Simulation summary

Rb₂CuInCl₆ (R3, no. 146) by r2SCAN+rVV10 => E_f -1.66 eV per atom
barium cerate (Cmcm, no. 63) by r2SCAN => E_f -3.34 eV per atom; vs measured: BaCeO3 (perovskite, Pnma): formation enthalpy = -1688.6 kJ/mol, or -3.5002 eV/atom (powder, 298 K, solution calorimetry)
AgAuBr₄ (C2/c, no. 15) by HSE06 => theoretical bandgap 1.31 eV
CaEuAs (I4/mmm) by r2SCAN => volume per atom 28.3 A^3/atom
Cr₄CN₂Cl₂ (P3̄m1, no. 164) by r2SCAN+rVV10 => largest atom-resolved magnetic moment 2.35 μ_B, magnetization 0.00 T, lowest energy among non-FM spin configurations, referenced to FM -228 meV per magnetic atom
Rb₂NpF₆ (Cmcm, no. 63) by r2SCAN => magnetization M 0.00 μ_B/atom
K2PdTeO5 (P21/m) by r2SCAN => E_f -1.32 eV per atom
Li2PtI4 (Cmcm) by r2SCAN+D4 => magnetization M 0.00 μ_B/atom
Li3NbO4 (Imma) by r2SCAN => magnetization M 0.00 μ_B/atom
ThPtC₆ (P6/mmm, no. 191) by r2SCAN+rVV10 => E_f -0.20 eV per atom
MnFeCoPt (F-43m) by r2SCAN => volume per atom 13.4 A^3/atom
RbGaSb2 (Cc) by r2SCAN+rVV10 => theoretical lowest direct bandgap 1.32 eV